| compound | space group | system | theory | remark | substitutional energy [eV] |
|---|---|---|---|---|---|
| AuCu | Pmma, no. 51 | Ga-for-Au substitution, 1-in-16 replacement | DFT (r2SCAN) | - | -0.2 |
| ScNi2P2 | P-3m1 | Nb substituting for Sc, 1 in 6 | DFT (r2SCAN) | - | 1.1 |
| ZrTiMoIr | F-43m | Mn substituting for Ti, 1 in 8 | r2SCAN+rVV10 | - | 1.1 |
| Mg<sub>14</sub>CuBi | P-6m2, no. 187 | Li-for-Mg substitution (next to 12 Mg), 1-in-28 replacement | MACE-MPA-0 (machine-learned potential) | - | -0.1 |
| MgLaCuGa | F-43m | In substituting for Mg, 1 in 8 | PET-OMat-S (machine-learned potential) | - | -0.2 |
| palladium silicide | P31m, no. 157 | Bi-for-Pd substitution (4-fold site), 1-in-18 replacement | DFT (r2SCAN) | - | 4.2 |
| Mn<sub>3</sub>SnGe<sub>2</sub> | P6/mmm, no. 191 | Pb-for-Sn substitution, 1-in-6 replacement | DFT-PBEsol | - | 0.8 |
| Bi2Sb2STe5 | Cm | Se substituting for Te (site 5 of 5), 1 in 15 | rev-vdW-DF2 | doubtful | -0.1 |
| MgAuZn<sub>2</sub> | I4/mmm, no. 139 | Al-for-Zn substitution, 1-in-16 replacement | r2SCAN+SOC | doubtful: it includes the strain energy of another functional's geometry | 0.3 |
| ZrIBr<sub>2</sub> | Amm2, no. 38 | Te-for-I substitution, 1-in-8 replacement | MS1 | doubtful: it includes the strain energy of another functional's geometry | 0.4 |
| Ru2Ge3 | P-4c2 | W substituting for Ru (site 1 of 3), 1 in 16 | DFT-PBEsol | - | 2.6 |
| ε-indium monoselenide | P-6m2, no. 187 | Bi-for-Se substitution (site 1 of 2), 1-in-16 replacement | rev-vdW-DF2 | - | 1.9 |
| CsLi<sub>2</sub>BiBr<sub>6</sub> | R-3, no. 148 | Pd-for-Li substitution, 1-in-6 replacement | SOGGA | doubtful: it includes the strain energy of another functional's geometry | 3.7 |
| Hf2Ni9As | P4/mmm | Bi substituting for As, 1 in 4 | optB88-vdW | doubtful: it includes the strain energy of another functional's geometry | 1.3 |
| ilmenite-type calcium stannate | - | Sc-for-Sn substitution, 1-in-8 replacement | DFT-PBEsol | - | -2.2 |
| Ga3AlSb4 | P-4m2 | Cd substituting for Ga (site 1 of 2), 1 in 12 | hybrid DFT (HSE06) | - | 0.9 |
| Ti5Se4 | I4/m | Ta substituting for Ti (12-fold site), 1 in 15 | r2SCAN-L | doubtful: it includes the strain energy of another functional's geometry | 0.5 |
| Nb<sub>4</sub>AlC<sub>2</sub> | Cmcm, no. 63 | Ge-for-Al substitution, 1-in-4 replacement | PET-OMAD-S (machine-learned potential) | - | -0.6 |
| Ag<sub>2</sub>CdSiS<sub>3</sub>Se | Cm, no. 8 | As-for-Se substitution, 1-in-4 replacement | SevenNet-l3i5 (machine-learned potential) | - | 1.2 |
| Hg<sub>2</sub>ZnTe<sub>3</sub> | P3m1, no. 156 | Li-for-Hg substitution (site 1 of 2), 1-in-8 replacement | hybrid DFT (HSE06) | doubtful: it includes the strain energy of another functional's geometry | -0.6 |
| Pd<sub>8</sub>Zn<sub>2</sub>P | P4/mmm, no. 123 | Cd-for-Zn substitution, 1-in-8 replacement | DFT (r2SCAN) | - | 0.1 |
| La<sub>2</sub>Pd<sub>4</sub>Al<sub>3</sub>Si | P-4m2, no. 115 | Pt-for-Pd substitution (site 2 of 3), 1-in-16 replacement | hybrid DFT (HSE06) | - | -0.5 |
| hexagonal titanium diboride | - | Sr-for-Ti substitution, 1-in-8 replacement | hybrid DFT (HSE06) | - | 7.7 |
| V<sub>4</sub>FeGe<sub>3</sub> | C2/c, no. 15 | Co-for-Fe substitution, 1-in-4 replacement | DFT-PBEsol | - | 0.1 |